Calculated properties

trigonal AuLaO8SSe (P3m1)
functional: SevenNet-l3i5 (machine-learned potential)
formation energy: -1.34 eV per atom